First-principles data

Calculations on L10 NiPt (at 16 GPa) with AM05 yield a lowest zone-center optical phonon frequency (negative if imaginary) of 225.0 cm⁻¹.
With PET-OMAD-S (machine-learned potential), we obtain for SnSi4Ge5 in I-4m2 a lowest zone-center optical phonon frequency (negative if imaginary) of 45.57 cm⁻¹.
Calculations on ZrSi5N8 in R-3m with PBEsol yield a lowest zone-center optical phonon frequency (negative if imaginary) of 95.76 cm⁻¹, a direction-averaged optical dielectric constant of 6.540 and a directionally averaged long-wavelength refractive index of 2.557.
With PBE, we obtain for half-Heusler PtTiGe in F-43m (+2.4% axial strain along [001] at fixed cross-section) a lowest zone-center optical phonon frequency (negative if imaginary) of 177.9 cm⁻¹.
Calculations on P3Se2S in P-3m1 with PET-MAD-S 1.6 (machine-learned potential) yield a lowest zone-center optical phonon frequency (negative if imaginary) of 89.18 cm⁻¹.
With PBE, we obtain for TaW2 in P-3m1 (same cell size and shape as W2Mo) a lowest zone-center optical phonon frequency (negative if imaginary) of 154.6 cm⁻¹.
Calculations on Zn3HgS4 in P3m1 (biaxial ε∥ = +1.5%, (0001) plane) with PBE yield a lowest zone-center optical phonon frequency (negative if imaginary) of 32.00 cm⁻¹.
With PET-OMat-S (machine-learned potential), we obtain for VGeSi in I4mm a lowest zone-center optical phonon frequency (negative if imaginary) of 200.8 cm⁻¹.
With PET-OMat-S (machine-learned potential), we obtain for TaMnGa2 in Cmmm a lowest zone-center optical phonon frequency (negative if imaginary) of 81.36 cm⁻¹.
Calculations on AgRbBr2 in P-3m1 with PET-OMat-S (machine-learned potential) yield a lowest zone-center optical phonon frequency (negative if imaginary) of 39.78 cm⁻¹.
With PBE, we obtain for cobalt(II) selenide (CoSe) in P6_3/mmc a lowest zone-center optical phonon frequency (negative if imaginary) of 90.26 cm⁻¹.
Calculations on AlIn2As2Sb in P3m1 (at 2 GPa) with r²SCAN yield a lowest zone-center optical phonon frequency (negative if imaginary) of 34.51 cm⁻¹.
Calculations on half-Heusler BiCoZr (uniaxial strain ε = +0.75% along [110]) with PBEsol yield a lowest zone-center optical phonon frequency (negative if imaginary) of 176.6 cm⁻¹, a direction-averaged optical dielectric constant of 20.17 and a directionally averaged long-wavelength refractive index of 4.491.
Calculations on HgZnSTe in Pmm2 (+1.5% [100]/[001] shear strain) with PBEsol yield a lowest zone-center optical phonon frequency (negative if imaginary) of 32.23 cm⁻¹.
Calculations on TaPb2ScO6 in Amm2 with PBEsol yield a lowest zone-center optical phonon frequency (negative if imaginary) of 44.37 cm⁻¹.
With MACE-MPA-0 (machine-learned potential), we obtain for ZnCu5O6 in Amm2 a lowest zone-center optical phonon frequency (negative if imaginary) of 40.17 cm⁻¹.